Calculated properties

Q: What does r2SCAN+rVV10 give for Al(NMe2)3 adsorbed on Si(100)-(2×1), with one OH and one H on each dimer, and every OH on the same side of the row (undissociated, 0.85 molecules/nm²) (remark: not checked against measurements; counts from the monomer, though the vapour can be largely dimers; at best metastable, as a reacted form is lower in r2SCAN+rVV10)?
A: The adsorption energy E$_{ads}$ (negative = exothermic) is -1.54 eV.